First-principles data

| formula | symmetry | system | theory | remark | result |
|---|---|---|---|---|---|
| 4H-SiC | P63mc | Mg on Si's site next to Sc on Si's site, 4H polytype, charge -1, spin 1, on the hexagonal site of Si and the quasi-cubic site of Si, about C1 symmetry, nucleus: C with 3 Si at 1.82 to 1.84 Å and 1 Mg at 2.06 Å, 3.24 Å from the atom with the most spin | r2SCAN on HSE06 geometries | the ground state is unsure; in a test radical the isotropic part was over 25% off the all-electron value | carbon-13 contact hyperfine coupling 11.4 MHz; b(¹³C) (where A∥ = a + 2b) 7.07 MHz |
| cubic diamond (C) | - | Pd on a lattice site (Pd_C), charge 0, spin 1, about C3v symmetry, nucleus: C with 4 C at 1.54 to 1.56 Å, 2.95 Å from the atom with the most spin, mean of 3 alike | hybrid DFT (HSE06) | - | carbon-13 contact hyperfine coupling 7.64 MHz; b(¹³C) (where A∥ = a + 2b) -0.57 MHz; atomic spin population (Voronoi partitioning) 0.018 electrons; integrated s spin density inside the atomic PAW sphere 0.002 electrons; l = 1 component of the spin population in the atom's PAW sphere 0.011 electrons |